compound & system & method & remark & isotropic ¹¹⁵In hyperfine coupling [MHz] & principal ¹¹⁵In hyperfine value (smallest in size) [MHz] & principal ¹¹⁵In hyperfine value (middle in size) [MHz] & principal ¹¹⁵In hyperfine value (largest in size) [MHz] \\
\hline
amorphous InGaZnO$_{4}$ (a-InGaZnO$_{4}$) & In atom (neighbours O at 2.11, 2.16, 2.16, 2.18 and 2.27 Å; nearest metal Zn at 3.05 Å; 2.26 Å from the defect) at an O vacancy (charge +1; the missing O was bonded to 3 In and 1 Ga; nearest metals In at 2.1 Å, In at 2.3 Å, Ga at 2.3 Å, In at 2.5 Å and Ga at 3.4 Å) & r2SCAN & not checked against measurements; a learned potential made the glass; it may ionize in a larger cell; this method's Ga and In couplings were 30 to 70% too small in two measured radicals; the isotropic part lacks core polarization; this form is never the stable one in HSE06 & 808 & 793 & 794 & 836 \\